rev-vdW-DF2 gives Ta(CH3) adsorbed on Si-terminated TaSi2(10-12) a net Bader charge on the adsorbate of 0.67 e, a work function change on adsorption (one adsorbate per 1.53 nm²) of -0.15 eV and a highest harmonic wavenumber of the adsorbate of 2982 cm-1.
DD-r2SCAN gives interstitial Ru in alpha-Al2O3 (R-3c) (net spin 0 μB at charge +2 and 1 μB at charge +1) a transition level above valence band (+2/+1) of 6.40 eV and a transition level below conduction band (+2/+1) of 3.75 eV.
r2SCAN+rVV10 predicts that a free-standing Hf0.5Zr0.5O2 slab (parent phase: polar orthorhombic Pca21, orientation: (001), cation layers: 6) (polar axis c, Hf and Zr in alternate planes, in-plane lattice relaxed, with areas as cut, with 1 × (OH⁻ added on the positive face and H⁺ added on the negative face) per 26 Å² cell) (remark: not checked against measurements) has a mean bond length of O bound to 2 cations (at the polarization's negative face) of 2.00 Å, a mean Bader charge of O bound to 2 cations (at the polarization's negative face) of -1.24 e, a mean bond length of O bound to 3 cations (at the polarization's negative face) of 2.16 Å, a mean Bader charge of O bound to 3 cations (at the polarization's negative face) of -1.35 e, a mean bond length of OH bound to 2 cations (at the polarization's negative face) of 2.19 Å and a mean Bader charge of OH bound to 2 cations (at the polarization's negative face) of -0.68 e.
DFT-r2SCAN predicts that wurtzite Al0.83Sc0.17N with Lu on 12.5% of the cation sites (stress-free, one quasi-random Al34Sc8Lu6N48 cell) (remark: not checked against measurements) has a lattice constant a of 3.267 Å and a lattice constant c of 5.043 Å.
DFT-r2SCAN gives a pair made of hydrogen at an interstitial site and a zirconium-for-hafnium substitution in monoclinic HfO2 (P2_1/c) (charge +1) (remark: such values missed their lab check) an initial-state O 1s binding-energy shift from the perfect crystal (one atom 1.2 Å from the defect's centre) of 1.82 eV, an initial-state O 1s binding-energy shift from the perfect crystal (one atom 1.8 Å from the defect's centre) of 0.26 eV, an initial-state O 1s binding-energy shift from the perfect crystal (mean over 2 atoms 2.1 Å from the defect's centre) of 0.27 eV, an initial-state O 1s binding-energy shift from the perfect crystal (one atom 2.6 Å from the defect's centre) of 0.32 eV, an initial-state O 1s binding-energy shift from the perfect crystal (one atom 2.7 Å from the defect's centre) of 0.32 eV and an initial-state O 1s binding-energy shift from the perfect crystal (one atom 3.1 Å from the defect's centre) of 0.33 eV.
r2SCAN+rVV10 predicts that the clean W-terminated WC(0001) surface with an adsorbed Ru_3 cluster (lowest flat-lying form) has a shortest Ru-Ru distance within the cluster of 2.63 Å, a shortest distance to a surface W atom of 2.50 Å, a net Bader charge on the cluster of -1.34 e, a net Hirshfeld spin moment on the cluster of 0.0 μB and an adhesion energy against the free cluster frozen in this shape (positive if bound) of 12.94 eV.
B3LYP-D4/C-PCM predicts that the third transition state in the aqueous cleavage of the Si-O bond of SiF3-OSi(OH)2F (a cluster model of SiO2) by acid hydrolysis with H3O⁺ (3 further explicit waters, etchant at 1 mol/L, associative path; at this point: H transfer) has a Si-O distance (bond to the leaving group) of 1.832 Å and a magnitude of the imaginary frequency of 455 cm-1.
DFT-r2SCAN gives an In atom (neighbours O at 2.06, 2.10, 2.11, 2.14 and 2.24 Å; nearest metal Ga at 2.98 Å; 6.04 Å from the defect) at an O vacancy holding one H (charge 0; as H on metal; the missing O was bonded to 2 In, 1 Ga and 1 Zn; nearest metals Ga at 1.9 Å, In at 2.4 Å, Zn at 2.5 Å, In at 2.6 Å and In at 3.6 Å) in a-In–Ga–Zn–O with cation ratio In:Ga:Zn = 3:2:1 (remark: not checked against measurements; a learned potential made the glass; it may ionize in a larger cell; this method's Ga and In couplings were 30 to 70% too small in two measured radicals; the isotropic part lacks core polarization; this form is never the stable one in HSE06) an isotropic ¹¹⁵In hyperfine coupling of 51.1 MHz, a principal ¹¹⁵In hyperfine value (smallest in size) of 50.3 MHz, a principal ¹¹⁵In hyperfine value (middle in size) of 50.3 MHz and a principal ¹¹⁵In hyperfine value (largest in size) of 52.6 MHz.
DFT-r2SCAN predicts that an O atom (bonded to 3 In at 2.00 to 2.18 Å) in a-In–Ga–Zn–O with cation ratio In:Ga:Zn = 10:1:1 (defect-free, quenched sample 1) (remark: such values missed their lab check; a learned potential made the glass) has a quadrupole coupling C_Q of ¹⁷O of 3.79 MHz and a field-gradient asymmetry η of 0.16.
HSE06-D3(BJ)//r2SCAN+rVV10 predicts that the reaction NH3(g) → NH2* + H* (dissociative adsorption) at two neighbouring atoms of a step's edge (bare Si and bare Si) on otherwise H-terminated 4H-SiC(000-1) with bilayer steps (2.62 nm² cell) (remark: r2SCAN+rVV10 missed its lab check on barriers; a spin crossing wasn't calculated; a structure isn't fully relaxed; its electronic state is in doubt) has a transition-state energy (relative to the separated reactants) of -1.28 eV.
RPBE on r2SCAN geometries gives the recoil ejection of Cl from the surface of initially adsorbate-free W(110) slab with Cl added at an areal density of 10.6 nm⁻² (kick along the outward normal to the Cl atom, which has 1 Cl-W bond to the surface and is outermost, 0.85 nm² cell at 0 K) (remark: the same calculation in r2SCAN missed its lab check on differences between elements' cohesive energies) a frozen-atom removal energy (to take neutral Cl far away with every atom frozen) of 3.09 eV.
LAK on r2SCAN geometries gives a Zn atom (bonded to 3 O at 1.84 to 2.03 Å) in a-In–Ga–Zn–O with cation ratio In:Ga:Zn = 1:1:2 (defect-free, quenched sample 1) (remark: such values missed their lab check; a learned potential made the glass; the sign means little, as η is near 1) a quadrupole coupling C_Q of ⁶⁷Zn of 47.5 MHz.